At the transition-state theory on HSE06-D3(BJ)//r2SCAN+rVV10 with a ωB97M-V cluster correction level, the etch step (*O)2SiF2 + HF(g) + HF(g) → (*O)SiF3 + *OH + HF(g) (HF breaking the Si-O back bond, with a second HF as the proton's relay; once the site has reacted with 1 HF) on amorphous SiO<sub>2</sub> surface with 4.1 fluorine atoms per square nanometer (central Si with r(Si–F) = 1.56, 1.57 Å and r(Si–O) = 1.60, 1.60 Å before reaction, scissile bond 1.60 Å, A<sub>cell</sub> = 1.45 nm²) (remark: r2SCAN+rVV10 missed its lab check on barriers; a higher saddle may lie on the way; one patch of a glass that a learned potential made; one site of one small amorphous model; the surface is metastable, as it has a lower form) shows a log base 10 of the per-second reaction rate constant of the adsorbed species at 25 °C of -3.1, a log base 10 of the per-second reaction rate constant of the adsorbed species at 250 °C of 3.2 and a log base 10 of the per-second reaction rate constant of the adsorbed species at 600 °C of 6.5.
According to transition-state theory on HSE06-D3(BJ)//r2SCAN+rVV10, the reaction O-H* + Sb(NMe2)3 → O-Sb(NMe2)2* + HNMe2 (first ligand exchange) on OH-terminated α-Al<sub>2</sub>O<sub>3</sub>(0001) with a bridging-OH coverage of 15.3 per nm² (1.37 nm² surface cell) (remark: r2SCAN+rVV10 missed its lab check on barriers) has a log10[k(100 °C)/s⁻¹], starting from the adsorbed state of 2.0, a log10[k(200 °C)/s⁻¹], starting from the adsorbed state of 4.0, a log10[k(300 °C)/s⁻¹], starting from the adsorbed state of 5.3 and a log10[k(400 °C)/s⁻¹], starting from the adsorbed state of 6.2.
According to transition-state theory on HSE06-D3(BJ)//r2SCAN+rVV10, the reaction N-Zr(NMe2)3* + NH3 → N-Zr(NH2)(NMe2)2* + HNMe2 (co-reactant's ligand exchange; following N-H* + Zr(NMe2)4 → N-Zr(NMe2)3* + HNMe2; the grafted Zr is bonded to one NH and one NH2 of the surface) on β-phase Si<sub>3</sub>N<sub>4</sub>(0001) with surface group densities of 6.0 nm⁻² (NH<sub>2</sub>) and 6.0 nm⁻² (NH) (1.50 nm² surface cell) (remark: r2SCAN+rVV10 missed its lab check on barriers) has a log10[k(300 °C)/s⁻¹], starting from the adsorbed state of 3.9 and a log10[k(400 °C)/s⁻¹], starting from the adsorbed state of 5.1.